Simulation summary

Crystal  Space group  System  Method  Remark  Isotropic ⁷³Ge hyperfine coupling a [MHz]  Axial ⁷³Ge hyperfine coupling b (A∥ = a + 2b) [MHz]
zinc-blende SiGe  -  Si-site Hg, an ordered alloy, charge +1, spin 3/2, about Td symmetry, nucleus: Ge with 4 Si at 2.40 Å, 6.08 Å from the atom with the most spin, mean of 12 alike  DD-PBE0 on HSE06 geometries  the ground state is unsure; probably depends on the cell's size; sensitive to the k-mesh; the isotropic part lacks core polarization  -1.17  -0.66
diamond-cubic germanium  Fd-3m  Ti interstitial defect, at the measured lattice, charge +2, spin 1, about C3v symmetry, nucleus: Ge with 4 Ge at 2.44 to 2.45 Å, 6.18 Å from the atom with the most spin, mean of 3 alike  DD-PBE0 on HSE06 geometries  the isotropic part lacks core polarization  -1.90  -0.09
tetragonal germanium(IV) oxide  -  Ge-site Ru, charge 0, spin 1, about D2h symmetry, nucleus: Ge with 6 O at 1.86 to 1.91 Å, 3.46 Å from the atom with the most spin, mean of 4 alike  DD-PBE0 on HSE06 geometries  the isotropic part lacks core polarization  -1.19  -0.16
sapphire (aluminum(III) oxide)  -  Al-site Ge neighboring O-site Cl, charge +1, spin 1/2, about C1 symmetry, nucleus: Ge with 5 O at 1.83 to 2.21 Å and 1 Cl at 2.38 Å, part of the defect and with the most spin  PBEsol on HSE06 geometries  this charge is never the stable one; the isotropic part lacks core polarization  -1368  -1.63
bixbyite yttrium sesquioxide  -  native O interstitial neighboring Y-site Ge, charge 0, spin 1/2, on the Y site with 6 O at a mean 2.28 Å, about C1 symmetry, nucleus: Ge with 4 O at 1.75 to 1.81 Å, part of the defect, 3.83 Å from the atom with the most spin  DFT-HSE06  this charge is never the stable one; the isotropic part lacks core polarization  -14.8  -1.31